Computed values

CsS3 (P-1) was studied in EV93, where its computed band gap equals 1.8 eV.